Computed values

rhombohedral Nb1 Te8 V3 [R-3m], 2D form, 2 ML
functional: r2SCAN+rVV10
remark: doubtful: the cells may differ in a second way, such as a distortion that only some of them made, so their differences needn't come from the stated change
work function: 5.05 eV

orthorhombic B1 Pt2 Rh1 [Pmmn], (100)-oriented surface, 4.2-Å-thick slab
functional: HSE12s
work function: 5.03 eV

rhombohedral Ni4 Sc3 Y1 [R-3m], (10-10)-oriented surface, 5.1-Å-thick slab
functional: HSE06
work function: 3.27 eV

tetragonal Pd3 Sn1 [I4/mmm], (100)-oriented surface, 4.1-Å-thick slab
functional: PBEsol
work function: 4.84 eV

tetragonal Ca1 Sr3 Zn2 [P4mm], (110)-oriented surface, 5.4-Å-thick slab
functional: SOGGA
work function: 2.66 eV

rhombohedral Mn1 Pt3 Sb8 [R-3], (0001)-oriented surface, 7.4-Å-thick slab
functional: PBEsol
remark: not the ground state
work function: 4.53 eV

Mo1 Nb1 S2 Se2, P atom occupying a S lattice site (PS) (next to 1 Mo and 2 Nb) in a sheet, 1 in every 12 substituted
functional: HSEsol
remark: doubtful
work function: 5.79 eV

rhombohedral In1 Pd4 Sc2 Zn1 [R-3m], (10-10)-oriented surface, 5.2-Å-thick slab
functional: PBEsol
work function: 3.93 eV

orthorhombic Rh1 Sn4 [Ccce], (110)-oriented surface, 11.1-Å-thick slab
functional: LDA
work function: 4.44 eV

tetragonal Ag4 Mg5 Pd1 [P4/mmm], (110)-oriented surface, 9.2-Å-thick slab
functional: r2SCAN
work function: 4.07 eV

Al2 Ru3 W1, (110) surface slab, ~8 Å slab cut parallel to {110} of the cubic parent structure, with Ni occupying the outermost Al sites
functional: r2SCAN
work function: 4.97 eV

rhombohedral Ni2 Pd1 Sc4 Zn1 [R-3m], (10-10)-oriented surface, 3.9-Å-thick slab
functional: PBEsol
work function: 3.06 eV